Calculated properties

crystal; case; functional; remark; monolayer formation energy per molecule from the uncoated substrate and the vapor (negative values favorable) [eV]
pristine m-HfO2(-111); ordered monolayer of the carboxylic acid C19H38O2 (R-COOH → RCOO* + H*, R = octadecyl, H* on a surface anion), 2-molecule cell, 4.58 molecules/nm²; r2SCAN+rVV10 on rev-vdW-DF2 geometries; not checked against measurements; -3.76
adsorbate-free α-Al2O3(0001); ordered monolayer of the amine C18H39N (R-NH2 → RNH2*, R = octadecyl), 1-molecule cell, 5.11 molecules/nm²; r2SCAN+rVV10 on rev-vdW-DF2 geometries; not checked against measurements; -2.90